{"formula": "hydroxylated monoclinic HfO2(-111), with 2.3 terminal OH and 2.3 bridging OH per nm²", "case": "Zr atom (bonded to 4 N, and to 2 O of the surface) of intact adsorbed Zr(NMe2)4, coverage 0.76 per nm²", "xc": "r2SCAN+rVV10", "remark": "at best metastable, as a reacted form is lower", "d_min(Zr–N) [Å]": 2.07, "length of the longest zirconium–nitrogen bond [Å]": 2.35, "shortest Zr–O bond length to the surface [Å]": 2.17, "length of the longest bond from zirconium to surface oxygen [Å]": 2.27, "height along the surface normal, measured from the adsorbate-free slab's topmost heavy atom [Å]": 1.1}
{"formula": "amorphous SiO₂ surface with Si-CH₃ species at an areal density of 4.1 nm⁻²", "case": "Zr atom (in a molecule with no bond to the surface; bonded to 4 N) of intact adsorbed Zr(NMe2)4, adsorbate coverage of 0.69 per nm²", "xc": "r2SCAN+rVV10", "remark": "one small patch, and a learned potential made the glass", "d_min(Zr–N) [Å]": 2.04, "length of the longest zirconium–nitrogen bond [Å]": 2.07, "height along the surface normal, measured from the adsorbate-free slab's topmost heavy atom [Å]": 1.9}